Simulation summary

## HgVO3 [#2]
r2SCAN+rVV10 results
average volume per atom: 14.0 Å³ per atom